We ran HSE on a selenium vacancy in As2Te2Se (R-3m, rhombohedral) (remark: further charges may be stable) and found that its transition level above valence band (+2/0) is 0.56 eV and its transition level below conduction band (+2/0) is 0.26 eV.
When CrMnRuGe (I-4m2, tetragonal) is calculated with r²SCAN, the energy above hull is 40 meV/atom, the cohesive energy is 4.41 eV/atom, the states at Fermi level is 0.39 per eV per atom, the unenhanced Sommerfeld coefficient is 3.64 mJ/(mol K²) and the density is 8.51 g/cm³.
When Sr-terminated SrMoO3(001) with a Sn(100) overlayer is calculated with r2SCAN+rVV10, the spacing is 3.09 Å.
We ran HSE06 with a spin-orbit shift on PbBi2Te4/SnSe2 bilayer and found that its calculated lower sheet's gap is 1.452 eV and its calculated upper sheet's gap is 0.449 eV.
We ran r2SCAN+rVV10 on AuAlBr5 (C2/c, monoclinic) and found that its field gradient Vzz (Au) is -11.7 ×10²¹ V/m², its field gradient's asymmetry (Au) is 0.99, its quadrupole coupling size (Au) is 155 MHz and its highest NQR line (Au) is 89.3 MHz.
We ran r2SCAN+SOC on electrons in ZrSe2 (P63mc) (remark: The undoped crystal's own electrons and holes change the coefficient by 10 μV/K or more up to 10¹⁸ per cm³ at 600 K and up to 10¹⁹ at 900 K, and the second set's often at heavier doping and lower temperature too. Those values hang on the gap, and on giving electrons and holes the same relaxation time. r2SCAN usually makes a gap too narrow. HSE06 gives these bands a gap of 0.92 eV) and found that its Seebeck coefficient at 900 K (doping 1e+18 per cm³) is -49 μV/K.
We ran r2SCAN+SOC on Cd2SnO4 (Pbam) (remark: The undoped crystal's own electrons and holes change the coefficient by 10 μV/K or more up to 10¹⁸ per cm³ at 900 K, and the second set's often at heavier doping and lower temperature too. Those values hang on the gap, and on giving electrons and holes the same relaxation time. r2SCAN usually makes a gap too narrow. HSE06 gives these bands a gap of 2.05 eV) and found that its undoped conductivity over relaxation time (a, 600 K) is 0.00025 ×10¹⁸ per Ω m s, its undoped conductivity over relaxation time (b, 600 K) is 0.00025 ×10¹⁸ per Ω m s and its undoped conductivity over relaxation time (c, 600 K) is 0.00025 ×10¹⁸ per Ω m s.
We ran r2SCAN+rVV10 on BaBiAs (P21/m, monoclinic) and found that its daylight through a 10 nm film is 45 %.
We ran r2SCAN with HSE06 band edges on a substitutional iron impurity at the niobium site in Ba4Nb2TeO12 (R3m, rhombohedral) (crystallographic site 3a located at 0, 0, 0.29) and found that its classical barrier to nonradiative capture (hole capture at charge -4) is 1.22 eV and its emission peak if radiative (hole capture at charge -4) is 1.95 eV.
We ran r2SCAN with HSE06 band edges on a substitutional iron impurity at the antimony site in AuSbO3 (C2/m, monoclinic) (in equilibrium with the host's decomposition products) (remark: The perfect crystal gains by a distortion that a defect or a carrier set off in another calculation, so it is probably unstable at 0 K, and these numbers are for the undistorted form) and found that its formation energy with Fermi level at valence band top (charge 0) is 0.85 eV, its formation energy with Fermi level at valence band top (charge -1) is 1.08 eV and its formation energy with Fermi level at valence band top (charge -2) is 2.41 eV.
We ran r²SCAN on TlPuSbO6 (Cm) and found that its magnetic moment is 0.22 μB per atom.
When ZnInGaO4 (R3m) is calculated with r2SCAN+SOC, the undoped conductivity over relaxation time (900 K) is 0.00019 ×10¹⁸ per Ω m s.
We ran r2SCAN with HSE06 band edges on antisite magnesium on the vanadium sublattice in CuMgVO4 (Cmcm, orthorhombic) (growth conditions most conducive to defect formation) and found that its formation energy with Fermi level at valence band top (charge -3) is 8.41 eV.
When NiIrO4 (I41md) is calculated with r2SCAN+U, the quadrupole coupling size (Ir) is 451 MHz and the highest NQR line (Ir) is 236 MHz.
When Zr2CuSi (P21/m) is calculated with r²SCAN, the field gradient's asymmetry (Cu) is 0.67 and the field gradient's asymmetry (Si) is 0.47.
When Ca2MoO5 (C2) is calculated with r²SCAN, the rms displacement along one axis at 298 K (Ca) is 0.088 Å, the rms displacement along one axis at 298 K (Mo) is 0.079 Å and the rms displacement along one axis at 298 K (O) is 0.104 Å.